Zr2Hf2CN3 in P-3m1, (11-20) slab, 4.7 Å film; DFT (LDA) (remark: doubtful: it includes the strain energy of another functional's geometry); surface energy: 3.34 J/m2